Calculated properties

[HSE06 hybrid DFT] CoPS in #198: mean atomic volume = 13.0 A^3/atom
[OFR2] Al2B2P3Sb in #156: mean atomic volume = 17.1 A^3/atom
[DFT (PBEsol)] Co2PtSiGe in #38, at 6 GPa: mean atomic volume = 13.4 A^3/atom
[DFT (PBEsol)] Al4SnSiS2 in #82: mean atomic volume = 23.0 A^3/atom
[EAM (force field)] ZrPd8 in I4/mmm, at 2 GPa: mean atomic volume = 15.5 A^3/atom
[r2SCAN meta-GGA] LuAg2 in P6/mmm: mean atomic volume = 20.9 A^3/atom
[r2SCAN meta-GGA] MgCoIr2B in #123: mean atomic volume = 12.7 A^3/atom
[MACE-MPA-0 (machine-learned potential)] FeRhNi6 in Fmmm: mean atomic volume = 11.6 A^3/atom
[DFT (PBEsol)] Si2Ge3C in #8: mean atomic volume = 17.5 A^3/atom
[DFT (PBEsol)] Ru5CoAl6 in #65: mean atomic volume = 12.9 A^3/atom
[PET-OMAD-S (machine-learned potential)] Ca4ZnCu5In2 in Amm2: mean atomic volume = 19.0 A^3/atom
[BEEF-vdW] TaV2Ni6Hg3 in #65: mean atomic volume = 14.8 A^3/atom